First-principles data

[PET-OMat-S (machine-learned potential)] nickel germanide (NiGe) in P2_13: total-energy difference E − E_Pnma = 122.1 meV per atom
[r2SCAN] Al2SiO5 in C2/c: total-energy difference E − E_Pnma = 78.82 meV per atom